First-principles data

compound  theory  remark  result
an O vacancy holding one H in amorphous In-Ga-Zn oxide (In:Ga:Zn = 2:1:2)  HSE06 (relaxed in HSE06)  a learned potential made the glass; not checked against measurements  standard deviation of the minimum single-jump activation energy across sites (H hopping among metals, charge +1) 0.87 eV
V_O defect in amorphous In-Ga-Zn oxide, In/Ga/Zn = 5/1/3  DD-PBE0  a learned potential made the glass; not checked against measurements  standard deviation among sites of the lowest single-hop migration barrier of the vacancy, charge state +2 0.36 eV
H_i in a-Ga-Zn-O (Ga:Zn = 1:2)  hybrid DFT (HSE06)  a learned potential made the glass; not checked against measurements  SD over sites of the lowest one-hop proton transfer barrier to another O, charge state +1 0.21 eV
interstitial H in amorphous InGaZnO4  hybrid DFT (HSE06)  a learned potential made the glass; not checked against measurements; only 19 of 64 sites gave a value; in r2SCAN it would probably ionise first at some sites; a larger cell would probably lower r2SCAN's barrier at most sites  std. dev. over sites of the lowest single-hop barrier, H from metal to hydroxyl, charge -1 0.39 eV
an O vacancy holding one H in amorphous In-Ga-Zn oxide (In:Ga:Zn = 1:1:2)  hybrid DFT (HSE06)  a learned potential made the glass; not checked against measurements  std. dev. over sites of the lowest single-hop barrier, H from metal to hydroxyl, charge +1 0.32 eV; standard deviation of the minimum single-jump activation energy across sites (H hopping among metals, charge +1) 0.74 eV
an O vacancy holding one H in amorphous In-Ga-Zn oxide (In:Ga:Zn = 4:2:3)  HISS  a learned potential made the glass; not checked against measurements; in r2SCAN it would probably ionise first at some sites  std. dev. over sites of the lowest single-hop barrier, H from metal to hydroxyl, charge +1 0.23 eV; standard deviation of the minimum single-jump activation energy across sites (H hopping among metals, charge +1) 0.62 eV
H_i in a-Ga-Zn-O (Ga:Zn = 2:1)  DD-PBE0  a learned potential made the glass; not checked against measurements  SD over sites of the lowest one-hop proton transfer barrier to another O, charge state +1 0.38 eV; std. dev. over sites of the lowest single-hop barrier, H from metal to hydroxyl, charge -1 0.46 eV
H_i defect in amorphous In-Ga-Zn oxide, cation ratio In:Ga:Zn = 3:1:2  HISS  a learned potential made the glass; not checked against measurements  SD over sites of the lowest one-hop proton transfer barrier to another O, charge state +1 0.25 eV
doubly H-occupied O vacancy in amorphous indium gallium oxide (In/Ga = 3/1)  hybrid DFT (HSE06)  a learned potential made the glass; not checked against measurements; in r2SCAN it would probably ionise first at some sites  standard deviation of the minimum single-jump activation energy across sites (H hopping among metals, charge 0) 0.26 eV
H-occupied O vacancy in amorphous In-Ga oxide with In:Ga = 1:5  hybrid DFT (HSE06)  a learned potential made the glass; not checked against measurements  standard deviation of the minimum single-jump activation energy across sites (H hopping among metals, charge +1) 0.58 eV; std. dev. over sites of the lowest single-hop barrier, H from metal to hydroxyl, charge +1 0.26 eV
interstitial H in amorphous In-Zn oxide (In:Zn = 1:3)  DD-PBE0  a learned potential made the glass; not checked against measurements  SD over sites of the lowest one-hop proton transfer barrier to another O, charge state +1 0.24 eV
V_O defect in amorphous In-Ga-Zn oxide, In/Ga/Zn = 1/3/2  DFT (r2SCAN)  a learned potential made the glass; not checked against measurements  standard deviation among sites of the lowest single-hop migration barrier of the vacancy, charge state +2 0.34 eV